| crystal | system | theory | remark | result |
|---|---|---|---|---|
| gaseous SiHBrI | name: bromoiodosilyl radical | ωB97M-V//ωB97X-D3(BJ) | - | adiabatic ionization energy 7.44 eV |
| gaseous NiHF | name: fluorohydridonickel | ωB97M-V//ωB97X-D3(BJ) | not checked against measurements | adiabatic ionization energy (the cation is rearranged) 7.93 eV; vertical electron affinity 1.86 eV; adiabatic electron affinity 2.04 eV; anion vertical detachment energy 2.12 eV |
| gaseous Fe(CO)3(NCMe) | name: (acetonitrile)tricarbonyliron | B2GP-PLYP-D3(BJ)//ωB97X-D3(BJ) | not checked against measurements; spin-contaminated; a ground state's spin is unsure | adiabatic ionization energy 6.12 eV |
| gaseous HfCp2Me2 | name: bis(cyclopentadienyl)dimethylhafnium | ωB97M-V//ωB97X-D3(BJ) | not checked against measurements | adiabatic ionization energy 7.84 eV |
| gaseous Ru(CO)2(N2) | name: dicarbonyl(dinitrogen)ruthenium | ωB97M-V//ωB97X-D3(BJ) | not checked against measurements; unsure, as CCSD(T) disagrees | adiabatic ionization energy 7.01 eV |
| gaseous SiCl2I2 | name: dichlorodiiodosilane | r2SCAN-D4//ωB97X-D3(BJ) | - | adiabatic ionization energy 9.26 eV |
| gaseous GeO | name: germanium monoxide | B2GP-PLYP-D3(BJ)//ωB97X-D3(BJ) | not checked against measurements | adiabatic ionization energy 11.00 eV; vertical electron affinity 0.07 eV; adiabatic electron affinity 0.18 eV; anion vertical detachment energy 0.20 eV |
| gaseous LaCl2 | name: lanthanum dichloride | CCSD(T)//ωB97X-D3(BJ) | not checked against measurements | adiabatic ionization energy 5.94 eV; vertical electron affinity 1.40 eV; adiabatic electron affinity 1.46 eV; anion vertical detachment energy 1.52 eV |
| gaseous BBr2 | name: boron dibromide | r2SCAN-D4//ωB97X-D3(BJ) | - | adiabatic ionization energy 7.25 eV |
| gaseous Al(nPr)Cl | name: chloro(propyl)aluminium | B2GP-PLYP-D3(BJ)//ωB97X-D3(BJ) | - | adiabatic ionization energy 6.59 eV |
| gaseous HCNH | name: iminomethyl radical | ωB97M-V//ωB97X-D3(BJ) | - | adiabatic ionization energy 7.03 eV; adiabatic electron affinity 0.42 eV |
| gaseous CoCp(CNMe) | name: (cyclopentadienyl)(methyl isocyanide)cobalt | ωB97M-V//ωB97X-D3(BJ) | not checked against measurements | adiabatic ionization energy 6.03 eV |